First-principles data

crystal, space group, system, theory, remark, result
gallium aluminum arsenide Ga4Al3As7, R3, "neutral Ga vacancy defect (Vac_{Ga}) (site 1 of 2), 56-atom supercell", HSE06, -, calculated largest energy gap near the Fermi level 1.690 eV; calculated E_LUMO − E_HOMO 0.000 eV
ordered Ge0.75Si0.25, I-42d, "neutral native Si interstitial (Si_{i}), Ge-rich case, periodic cell with 64 atoms", PBEsol, doubtful, defect formation enthalpy ΔHf 3.28 eV
La3NPBi, P21/m, -, r²SCAN, -, heat of formation -1.52 eV per atom
BaBePH, P3m1, "(11-20) slab, 17.9 Å thin film", PET-MAD-S 1.6 (machine-learned potential), -, γ_surf 0.62 J/m^2